Computed values

Task: estimate the transition-state theory on optB88-vdW//r2SCAN+rVV10 result for the reaction Ru(EtCp)(dmpd) → C14H19Ru* + H* (by C-H scission; Ru(EtCp)(dmpd) = (2,4-dimethylpentadienyl)(ethylcyclopentadienyl)ruthenium) at a full inhibitor layer of butanethiol (bound by BuSH → C4H9S* + ½ H2; 6.1 per nm²), less one molecule per cell, on bare Cu(111) slab (1.48 nm² cell, gas at 10 Pa) (remark: not checked against measurements; a product has no bond to the surface, and might desorb; an unconfirmed saddle; with estimated vibrations).
Answer: log10 of the reverse rate constant in s⁻¹ (250 °C) -4.5

Q: What does transition-state theory on optB88-vdW//r2SCAN+rVV10 give for tetrakis(dimethylamido)hafnium adsorbed on a full inhibitor layer of (dimethylamino)dimethyl(octyl)silane (bound by SiMe2(nOct)(NMe2) → SiC12H28N* + ½ H2; 1.9 per nm²), less one molecule per cell, on bare Ru(0001) slab (1.57 nm² cell) (remark: not checked against measurements; a better pose may have been missed; the reference layer relaxed to a lower form; with estimated vibrations)?
A: The Arrhenius activation energy of molecular desorption (250 °C) is 1.17 eV, the log10 of the rate constant of molecular desorption in s⁻¹ (150 °C) is 5.1, the log10 of the rate constant of molecular desorption in s⁻¹ (250 °C) is 7.8 and the log10 of the rate constant of molecular desorption in s⁻¹ (350 °C) is 9.6.

Q: What does HSE06-D3(BJ)//r2SCAN+rVV10 give for the reaction O-H* + Hf(NO3)4 → O-Hf(NO3)3* + HNO3 at a full inhibitor layer of (dimethylamino)trimethylsilane (bound by SiMe3(NMe2) + H* → SiC3H9* + C2H7N; 2.5 per nm²), less one molecule per cell, on non-crystalline HfO2 with 6.7 surface OH groups per square nanometer (1.19 nm² cell) (remark: not checked against measurements; from a constrained structure, not a true saddle; one patch of a glass that a learned potential made; the true top may be higher)?
A: The transition-state energy (relative to the separated reactants) is -0.65 eV, the activation barrier (from the adsorbed state) is 1.37 eV and the shift of the transition-state energy by the inhibitor (inhibited less uninhibited surface, each at its best site) is 0.84 eV.

Q: What does r2SCAN+rVV10 give for tetrakis(ethylmethylamido)hafnium adsorbed on a full inhibitor layer of aniline (bound by aniline → C6H6N* + ½ H2; 2.7 per nm²), less one molecule per cell, on bare W(110) slab (1.48 nm² cell) (remark: not checked against measurements)?
A: The molecular adsorption energy (negative if bound) is -1.23 eV.

Q: What does transition-state theory on optB88-vdW//r2SCAN+rVV10 give for the reaction Ru(EtCp)(NC4H4) → Ru(EtCp)* + NC4H4* (Ru(EtCp)(NC4H4) = (ethylcyclopentadienyl)(pyrrolyl)ruthenium) at a full inhibitor layer of acetylacetone (enol) (bound by Hacac → C5H7O2* + ½ H2; 3.4 per nm²) on bare TiN(100) (1.78 nm² cell, gas at 10 Pa) (remark: not checked against measurements; a surface atom is drawn up, over an unknown barrier; from a constrained structure, not a true saddle; its electronic state is in doubt; with estimated vibrations)?
A: The log10 of the rate constant of the reaction from the adsorbed state in s⁻¹ (250 °C) is -49.9.

Q: What does transition-state theory on HSE06-D3(BJ)//r2SCAN+rVV10 give for the reaction Si-H* + Ru(PhEt)(Et-chd) → Si-Ru(Et-chd)(PhEt·H)* (Ru(PhEt)(Et-chd) = (1-ethyl-1,4-cyclohexadiene)(ethylbenzene)ruthenium) on Si-H-terminated α-cristobalite SiO2(101) (4.9 groups/nm²) (1.63 nm² cell, gas at 10 Pa) (remark: r2SCAN+rVV10 missed its lab check on sticking probabilities; a lower path may exist; the path runs on past a lower product; the product can fall back, so it assumes a further step that takes 1 s; with estimated vibrations)?
A: The log10 of the net rate per site in s⁻¹, ignoring competing reactions (150 °C) is -17.9, the log10 of the net rate per site in s⁻¹, ignoring competing reactions (250 °C) is -17.1, the log10 of the net rate per site in s⁻¹, ignoring competing reactions (350 °C) is -16.5 and the log10 of the net rate per site in s⁻¹, ignoring competing reactions (450 °C) is -16.1.

Task: estimate the transition-state theory on optB88-vdW//r2SCAN+rVV10 result for the reaction Hf(MeCp)2Me(OMe) → Hf(MeCp)2(OMe)* + Me* (Hf(MeCp)2Me(OMe) = methoxo(methyl)bis(methylcyclopentadienyl)hafnium) on bare Pt(111) slab (1.07 nm² cell, gas at 10 Pa) (remark: r2SCAN+rVV10 missed its lab check on sticking probabilities; a higher saddle may lie on the way; an approximate top, which may be no true saddle; its electronic state is in doubt; the saddle may be that of another motion; with estimated vibrations).
Answer: Arrhenius activation energy of the reaction from the adsorbed state (250 °C) 0.25 eV, log10 of the rate constant of the reaction from the adsorbed state in s⁻¹ (250 °C) 10.6, log10 of the reverse rate constant in s⁻¹ (250 °C) -1.8 and log10 of the reaction probability per collision (250 °C) 0.0